r2SCAN+rVV10 run on amorphous Ge49Te51 (remark: a learned potential made the glass) finished: density ρ = 5.524 g cm⁻³, modulus of elasticity in tension = 29.996 GPa, mean coordination number = 2.988, average bond distance = 2.698 angstrom, energy of formation ΔE_f = 0.065 eV atom⁻¹